Within r²SCAN, a V5Mo4Rh(110) slab (space group No. 123) (film thickness 8.6 Å) is found to have an electron work function of 4.68 eV.
a LaPTe(010) slab (space group No. 62) (film thickness 6.0 Å) was studied in HSE06, where its electron work function equals 4.24 eV.
Within HSE06, a TaSn2(101) slab (space group No. 140) (film thickness 10.8 Å) is found to have an electron work function of 4.34 eV.
When Na (Im-3m) is measured, the work function is 2.75 eV (very pure sample). The (111) surface of Na (space group Im-3m) (19.3 Å film) was studied in HSE06, where its electron work function equals 2.62 eV.
In experiments on SiC (alpha, P63mc), the work function is 4.6 eV (300 K). a SiC(010) slab (space group No. 38) (film thickness 12.6 Å) was studied in PBEsol (remark: doubtful), where its electron work function equals 4.35 eV.
Within SOGGA, the (010) surface of HfTaNiSi2 (space group C2/m) (7.6 Å film) is found to have an electron work function of 4.42 eV.
The (110) surface of ZrRh5Al4 (space group P4/mmm) (8.4 Å film) was studied in PBEsol, where its electron work function equals 4.55 eV.
The (010) surface of YIrSi (space group Pnma) (4.2 Å film) was studied in PBEsol, where its electron work function equals 3.08 eV.
a HfZr4Zn(110) slab (space group No. 123) (film thickness 8.9 Å) was studied in SOGGA, where its electron work function equals 3.96 eV.
Within N12, an IrRhNi2Al4(110) slab (space group No. 123) (film thickness 8.3 Å) is found to have an electron work function of 4.60 eV.
In experiments on Cu3Ge (ε1, orthorhombic, Pmmn), the work function is 4.47 eV (film, epitaxial on c-plane sapphire, average, calibrated against HOPG, KPFM). Within LDA, a Cu3Ge(311) slab (space group No. 221) (film thickness 5.5 Å) is found to have an electron work function of 4.74 eV.
Within PBEsol, the (11-20) surface of Ta4AuC2As (space group P-6m2) (4.8 Å film) is found to have an electron work function of 4.17 eV.
Within r²SCAN, the (010) surface of FeCo2B (space group Pnma) (16.3 Å film) is found to have an electron work function of 4.04 eV.
Within rVV10, a sheet of AgP2F12 (space group P-1) (2 layers) is found to have an electron work function of 9.59 eV.
Within HSE06, a Hf3N(11-20) slab (space group No. 167) (film thickness 11.0 Å) is found to have an electron work function of 3.26 eV.
an AgCu7(100) slab (space group No. 139) (film thickness 3.7 Å) was studied in r²SCAN, where its electron work function equals 4.56 eV.
Within PBEsol, a Nb2CN(11-20) slab (space group No. 194) (film thickness 6.2 Å) is found to have an electron work function of 3.77 eV.
Within r2SCAN+D3(BJ)+SOC, an YbAl3(311) slab (space group No. 221) (film thickness 7.6 Å) is found to have an electron work function of 3.49 eV.
Within HSE06, the (110) surface of RuNi4Ga5 (space group P4/mmm) (8.3 Å film) is found to have an electron work function of 4.83 eV.
A (101) film of Y3Rh2Sn (about 10 Å thick (on the ordered crystal's own axes)) was studied in r²SCAN, where its electron work function equals 3.25 eV.
Within LDA, an Y3RhPd2Sn3(10-10) slab (space group No. 189) (film thickness 19.5 Å) is found to have an electron work function of 3.09 eV.
Within HSE06, a CoPd4Al5(110) slab (space group No. 123) (film thickness 6.3 Å) (remark: doubtful) is found to have an electron work function of 4.83 eV.
Within PBEsol, a (001) slab of WAl (around 12 Å thick, {100} surface in the parent cubic setting) is found to have an electron work function of 3.71 eV.
A (11-20) film of LiZrSe2 (about 11 Å thick) was studied in HSE06, where its electron work function equals 4.14 eV.